Simulation summary

vdW-DF3-opt2 run on Ca2 Mg1 S3 [P-3m1] (remark: without LO-TO splitting) finished: highest zone-center phonon = 343 cm⁻¹
DFT (r2SCAN) run on Mn1 Ni7 [Fm-3m] (remark: without LO-TO splitting) finished: highest zone-center phonon = 320 cm⁻¹